DFT results

WCu5 (space group P6322), at 6 GPa
functional: DFT (r2SCAN)
density of states N(E) averaged over approximately E_F ± 0.4 eV: 0.588 states/eV per atom